Simulation summary

Crystal; Case; Method; Work function [eV]
niggliite (PtSn); (10-10) slab, 14.3 Å thin film; DFT-PBEsol; 4.37